DFT results

PET-OMat-S (machine-learned potential) predicts that MgCd2CoO4 (R3m, no. 160) (remark: not the ground state) has a bulk modulus of 102 GPa.